First-principles data

Y2Co3Al (space group R-3m)
functional: r²SCAN
energy of formation: -0.21 eV per atom

MgAu4In (space group Cmmm)
functional: r²SCAN
quadrupole coupling size (In): 13.6 MHz
highest NQR line (In): 2.13 MHz

SrCu(TeO3)2 (space group C2/c)
functional: r²SCAN
electron mass (along b): 26 m_e

Mg3Au2Ga2 (space group Cmmm)
functional: r²SCAN
volume: 17.9 Å³ per atom